Simulation summary

DFT (PBE) predicts that the (100) facet of tetragonal ZrAl3 (8.0 Å slab) has a N(E) within ~0.2 eV of EF of 0.514 states/eV per atom.

MACE-MPA-0 (machine-learned potential) predicts that Hf2TiNbO8 (space group I-4m2) has a mean atomic volume of 10.5 Å³/atom.

rev-vdW-DF2 predicts that ordered HfS1.25Se0.75 (space group Cm) has a mean atomic volume of 23.1 Å³/atom.

DFT (PBEsol) predicts that a 2D slab of Pt4 S3 Se4 Te1 has a nearest-neighbor distance averaged over all atoms of 2.446 angstrom, a thickness between the outermost atoms of 2.953 angstrom, a length of lattice vector a of 7.324 angstrom, an average distance from S to its 3 nearest neighbors of 2.398 angstrom and an average distance from Te to its 3 nearest neighbors of 2.638 angstrom.

HSE06@PBE predicts that the (001) facet of indium chloride (InCl) (space group Cmcm) (11.3 Å slab) has an ionization energy of 5.45 eV.

HSEsol gives a neutral N vacancy (site 1 of 4) in In3GaN4 (space group P3m1) (32-atom cell) a computed largest energy gap near the Fermi level of 1.404 eV, a computed gap between the highest occupied and lowest unoccupied levels of 0.000 eV, a total magnetic moment per cell of 0.975 Bohr magnetons and a maximum site-projected spin moment of 0.095 Bohr magnetons.

Measurements on InSb (F-43m) find an ionisation energy of 4.8 eV (sum of gap and electron affinity). DFT (PBE) gives the (11-20) surface of wurtzite InSb (space group P63mc) (7.0 Å film) an ionization energy of 4.91 eV.

MACE-MPA-0 (machine-learned potential) predicts that iron cobalt boride (FeCoB2) (space group Amm2) has a shear modulus (VRH average) of 150.6 GPa, a Young's modulus (Voigt–Reuss–Hill average) of 375.0 GPa, a Poisson's ratio (Voigt–Reuss–Hill average) of 0.245, a longitudinal sound speed in the polycrystalline material of 7.840 km s⁻¹, a transverse acoustic velocity vT in polycrystalline form of 4.556 km s⁻¹ and a θD from the mean sound velocity of 758.8 K.

PBE+D4 gives Bi2 O2 Te1 (space group I4/mmm) (remark: doubtful: it includes the strain energy of another functional's geometry) a heat of formation of -1.02 eV/atom.

DFT (PBE) predicts that the (010) facet of ordered Ga0.5Al0.5Sb (space group Cm) (8.4 Å slab) has a N(E) within ~0.2 eV of EF of 0.443 states/eV per atom.

DFT-LDA gives the (11-20) facet of C1 Ge4 Si3 (space group R3m) (5.6 Å slab) a vacuum work function of 4.77 eV.

DFT (PBE) predicts that zinc-blende Sn0.5Ge0.5 has a mean atomic volume of 30.0 Å³/atom.

DFT (PBEsol) gives the (010) facet of Au-Cu-Sn compound AuCuSn8 (space group C222) (11.6 Å slab) a N(E) within ~0.2 eV of EF of 0.493 states/eV per atom.

RPBE gives the (100) facet of manganese phosphide (MnP) (space group Pnma) (10.3 Å slab) (remark: doubtful: it includes the strain energy of another functional's geometry) a surface energy per unit area of 2.19 J/m^2.

DFT (PBEsol) predicts that N replacing S in Zr2CS MAX phase (1/8 substitution) has a N(E) within ~0.4 eV of EF of 0.214 states/eV per atom.

vdW-DF-C09 gives titanium molybdenum nitride (TiMoN) (space group I4_1md) a N(E) within ~0.2 eV of EF of 0.818 states/eV per atom.